DFT results

* orthorhombic intermetallic Sr<sub>2</sub>AgGa<sub>3</sub> in #25: optB88-vdW (remark: doubtful: it relaxed to a cell whose proportions differ from the given one's by over 8%) density of states within about 0.2 eV of the Fermi level 0.572 states/eV per atom
* HfWPt4 in Pmmm: rev-vdW-DF2 density of states within about 0.2 eV of the Fermi level 0.516 states/eV per atom